First-principles data

Formula, Symmetry, Case, Method, Formation enthalpy [eV]
RbLaSiC4N8, "I-4, tetragonal", "V_C⁰ center, relative to the pure elements, supercell of 30 atoms", HSE06, 2.9